crystal, space group, method, mean Bader basin volume (C) [Å³], mean Bader basin volume (H) [Å³], mean Bader basin volume (O) [Å³], mean Bader basin volume (N) [Å³], mean Bader basin volume (Br) [Å³]
C3H3O3N2Br, #11, r2SCAN+rVV10, 7.9, 6.2, 14.4, 10.4, 30.8